Calculated properties

NiRu2Ir3 (space group P21/m) was studied in DFT (r2SCAN), where its average QTAIM charge of Ni equals 0.22 e, its average QTAIM charge of Ru equals 0.26 e and its average QTAIM charge of Ir equals -0.24 e.
Ga₃PdZr₂ (space group Cm) was studied in DFT (r2SCAN), where its average QTAIM charge of Zr equals 1.45 e, its average QTAIM charge of Pd equals -1.25 e and its average QTAIM charge of Ga equals -0.55 e.
Ba12RhPt5 (space group C2/m) was studied in r2SCAN+rVV10, where its average QTAIM charge of Ba equals 0.87 e, its average QTAIM charge of Rh equals -1.78 e and its average QTAIM charge of Pt equals -1.73 e.
Within r2SCAN+rVV10, La₂BaTe₃ (space group P3̄m1) is found to have an average QTAIM charge of Ba of 1.32 e, an average QTAIM charge of La of 1.53 e and an average QTAIM charge of Te of -1.46 e.
Within r2SCAN+U+rVV10, PuCuAg₂Cl₈ (space group P1̄) is found to have an average QTAIM charge of Ag of 0.70 e, an average QTAIM charge of Cu of 0.98 e, an average QTAIM charge of Pu of 2.23 e and an average QTAIM charge of Cl of -0.58 e.
Sn₇Ag₅Sr (space group Imm2) was studied in DFT (r2SCAN), where its average QTAIM charge of Sr equals 1.38 e, its average QTAIM charge of Ag equals -0.22 e and its average QTAIM charge of Sn equals -0.04 e.
Within DFT (r2SCAN), Ti₂ScP (space group Cmcm) is found to have an average QTAIM charge of Sc of 1.32 e, an average QTAIM charge of Ti of 0.44 e and an average QTAIM charge of P of -2.20 e.
Ir₄FeV₅ (space group P4/mmm) was studied in DFT (r2SCAN), where its average QTAIM charge of V equals 1.12 e, its average QTAIM charge of Fe equals -0.73 e and its average QTAIM charge of Ir equals -1.22 e.
Within r2SCAN+rVV10, PdBa₂AsH (space group P2₁/m) is found to have an average QTAIM charge of Ba of 1.27 e, an average QTAIM charge of Pd of -0.61 e, an average QTAIM charge of As of -1.40 e and an average QTAIM charge of H of -0.53 e.
In₂Sc₁₃ (space group P1̄) was studied in DFT (r2SCAN), where its average QTAIM charge of Sc equals 0.43 e and its average QTAIM charge of In equals -2.41 e.
Sc₅BTe₄ (space group I4/m) was studied in DFT (r2SCAN), where its average QTAIM charge of Sc equals 1.56 e, its average QTAIM charge of B equals -2.36 e and its average QTAIM charge of Te equals -1.36 e.
Y2Pt4Ga3 (space group Cmce) was studied in DFT (r2SCAN), where its average QTAIM charge of Y equals 1.81 e, its average QTAIM charge of Pt equals -1.28 e and its average QTAIM charge of Ga equals 0.50 e.
Within DFT (r2SCAN), Ga₂BaSiS₆ (space group P1) is found to have an average QTAIM charge of Ba of 1.60 e, an average QTAIM charge of Ga of 1.31 e, an average QTAIM charge of Si of 2.70 e and an average QTAIM charge of S of -1.15 e.
Within DFT (r2SCAN), Al₂CdTeO₆ (space group C2/c) is found to have an average QTAIM charge of Cd of 1.36 e, an average QTAIM charge of Al of 2.57 e, an average QTAIM charge of Te of 2.44 e and an average QTAIM charge of O of -1.49 e.
Within DFT (r2SCAN), Ga₃FeHf₄ (space group Pmm2) is found to have an average QTAIM charge of Hf of 1.35 e, an average QTAIM charge of Fe of -1.32 e and an average QTAIM charge of Ga of -1.35 e.
Ti5SiSb2 (space group I4/mcm) was studied in DFT (r2SCAN), where its average QTAIM charge of Ti equals 1.01 e, its average QTAIM charge of Si equals -1.66 e and its average QTAIM charge of Sb equals -1.71 e.